Calculated properties

Crystal	Space group	Method	Result
inverse perovskite Ba3PbO	Pm-3m	hybrid DFT (HSE06)	calculated bandgap energy 0.00 eV
Rh5PdAl4	P4/mmm, no. 123	DFT (r2SCAN)	ρλ product along the least favorable axis 41.0 ×10⁻¹⁶ Ω m²
YCrC2	P6_3/mmc, no. 194	DFT (r2SCAN)	plasma frequency 3.03 eV; Fermi velocity v_F (rms) 3.33 ×10⁵ m/s; electrical resistivity times electron MFP 18.5 ×10⁻¹⁶ Ω m²; ω_p,min 2.44 eV; maximum Drude plasma frequency 3.28 eV; ρλ product along the best axis 15.4 ×10⁻¹⁶ Ω m²
Fe2VSn	Fm-3m	DFT (r2SCAN)	PDOS(E_F) of iron 3d orbitals per eV per atom of Fe 0.58; PDOS(E_F) of vanadium 3d orbitals per eV per atom of V 0.49; PDOS(E_F) of tin 5s orbitals per eV per atom of Sn 0.010; PDOS(E_F) of tin 5p orbitals per eV per atom of Sn 0.12
BaMo2O2(P2O7)2	P2_1/c, no. 14	r2SCAN+U	density-of-states mass of conduction electrons 6.0 m_0; electron effective density of states (Nc) at 300 K 3.7e+20 cm⁻³; spacing of the two lowest conduction bands in the spin channel of the CBM 0.02 eV; effective mass of holes 12 m_0; hole DOS mass m_dh 10 m_0; hole effective density of states (Nv) at 300 K 8.3e+20 cm⁻³
NpSbTe4	C2/m, no. 12	r2SCAN+rVV10	plasma frequency 2.38 eV; Fermi velocity v_F (rms) 4.42 ×10⁵ m/s; electrical resistivity times electron MFP 40.6 ×10⁻¹⁶ Ω m²; ω_p,min 1.54 eV; maximum Drude plasma frequency 2.80 eV; ρλ product along the best axis 30.7 ×10⁻¹⁶ Ω m²
HfZrTiNiPd3As4	Pm, no. 6	DFT (r2SCAN)	average Bader volume of Hf 13.5 Å^3; average Bader volume of Zr 13.7 Å^3; average Bader volume of Ti 10.6 Å^3; average Bader volume of Ni 12.8 Å^3; average Bader volume of Pd 18.2 Å^3; average Bader volume of As 20.7 Å^3
YbZn2(PO4)2	P-1, no. 2	DFT (r2SCAN)	average Bader volume of Yb 14.7 Å^3; average Bader volume of Zn 11.0 Å^3; average Bader volume of P 2.8 Å^3; average Bader volume of O 15.3 Å^3